Formula; Space group; Case; Method; Result
CdCl6SbTl (11-20) surface; P312, no. 149; film thickness 6.8 Å; r2SCAN; "mean distance to the nearest neighbour 2.513 Å; distance between the film's outermost nuclei 5.991 Å; shortest distance between two atoms 2.406 Å"
Ag2Al4Cu3Ti (010) surface; Cm, no. 8; film thickness 8.3 Å; r2SCAN; "mean distance to the nearest neighbour 2.523 Å; distance between the film's outermost nuclei 6.660 Å; shortest distance between two atoms 2.392 Å"
Ga2Mn2Sn; -; slab cut parallel to the (0001) plane, approximately 15 Å thick, indexed in the ordered unit cell, with Pb on the outermost Ga sites; PBEsol; "mean distance to the nearest neighbour 2.554 Å; height between the outermost atoms 14.60 Å; distance from a replaced site to the nearest atom of the rest of the film 2.926 Å"
Ba2CaIn2Sb4 (010) surface; C2/m, no. 12; film thickness 10.2 Å; r2SCAN; "mean distance to the nearest neighbour 3.026 Å; distance between the film's outermost nuclei 8.424 Å; shortest distance between two atoms 2.832 Å"
Co3Pd2Pt; -; slab cut parallel to the (100) plane, approximately 11 Å thick, indexed in the ordered unit cell, with Ni on the outermost Pd sites; PBEsol; "mean distance to the nearest neighbour 2.430 Å; height between the outermost atoms 8.757 Å; distance from a replaced site to the nearest atom of the rest of the film 2.320 Å"
tetragonal ClOY (100) surface; P4/nmm, no. 129; film thickness 3.9 Å; r2SCAN; "mean distance to the nearest neighbour 2.390 Å; distance between the film's outermost nuclei 2.909 Å; shortest distance between two atoms 2.163 Å"
Sc2S; P4/nmm; (101) surface, 10.1 Å film; r2SCAN; "mean distance to the nearest neighbour 2.511 Å; distance between the film's outermost nuclei 9.103 Å; shortest distance between two atoms 2.488 Å"
Rb2LaOsO6; Fm-3m; (110) surface, 6.0 Å film; r2SCAN; "mean distance to the nearest neighbour 2.094 Å; distance between the film's outermost nuclei 5.121 Å; shortest distance between two atoms 1.752 Å"